First-principles data

Within r2SCAN, Mg4RhPd2Ag (R-3m) is found to have a near-Fermi-level density of states (DOS, window half-width ≈ 0.4 eV) of 0.384 states/eV per atom.

Within PBEsol, a neutral Cs vacancy in CsRbHgSn (#38) (relative to the pure elements, supercell of 32 atoms) is found to have a defect formation enthalpy ΔH_f of 1.09 eV.

the TaW₃Mo₄ (010) surface (#71) (11.2 Å thin film) was studied in HISS (remark: doubtful: it includes the strain energy of another functional's geometry), where its γ_surf equals 3.69 J/m².

the Ca₃Ga₂Ge₂ (010) surface (#71) (8.9 Å thin film) was studied in HSE06 (remark: doubtful: it includes the strain energy of another functional's geometry), where its γ_surf equals 0.98 J/m².

Within r2SCAN, a neutral In vacancy (site 2 of 4) in In₄GaBAs₆ (#1) (relative to the pure elements, supercell of 36 atoms) is found to have a defect formation enthalpy ΔH_f of 3.06 eV.

A neutral Te-on-Pd antisite in TiPdTe4 (P-3m1) (24-atom cell, from the pure elements) was studied in LDA (remark: doubtful: it includes the strain energy of another functional's geometry), where its defect formation enthalpy ΔH_f equals 1.54 eV.

the Ag₂Al₇ (112̄0) surface (#162) (10.2 Å thin film) was studied in SevenNet-0 (machine-learned potential), where its γ_surf equals 0.55 J/m².

Within PET-OMat-S (machine-learned potential), Pt2PdTe4Se2 (Cm) (remark: doubtful: it includes the strain energy of another functional's geometry) is found to have a ΔE_f of -0.37 eV atom⁻¹.

Ba₃LaIn₄ (#123) was studied in r2SCAN, where its calculated bandgap energy equals 0.00 eV.

the RhCoZnAl (110) surface (#216) (8.2 Å thin film) was studied in HSE12s, where its calculated bandgap energy equals 0.00 eV.

Within HSE06, a sheet of Ge8S3Se3Te2 (Cm) (2 layers) is found to have a calculated minimum vertical band gap of 1.472 eV.

U₃Pd₂PtIn₃ (#174) was studied in HSE12, where its magnetic moment per atom equals 0.77 μB/atom.

A Pb-for-Sn substitution (site 2 of 2) in MgGeSn₂O₆ (#146) (1 out of 8) was studied in PBEsol, where its substitution energy equals 2.53 eV.

the Mg₃In₂Ga (010) surface (#65) (13.6 Å thin film) was studied in r2SCAN, where its WF equals 3.90 eV.

Within LDA, a Br-for-Te substitution in PbTe₂ (#140) (1 out of 16) is found to have a near-Fermi-level density of states (DOS, window half-width ≈ 0.4 eV) of 0.259 states/eV per atom.

A neutral Te vacancy (site 3 of 5) in Zr₂Pd₃Te₁₀ (#2) (supercell of 30 atoms) was studied in r2SCAN-L, where its near-Fermi-level density of states (DOS, window half-width ≈ 0.4 eV) equals 0.428 states/eV per atom.